InGaZnO4 (amorphous), O atom (bonded to 1 Ga and 2 Zn; 3.26 Å from the defect) at an O vacancy holding one H (charge +1; as H on metal; the missing O was bonded to 2 Ga and 2 Zn; nearest metals Zn at 1.7 Å, Ga at 1.7 Å, Ga at 2.3 Å, Zn at 2.6 Å and Zn at 3.6 Å) by LAK on r2SCAN geometries (remark: such values missed their lab check; a learned potential made the glass) -> quadrupole coupling C_Q of ¹⁷O 5.13 MHz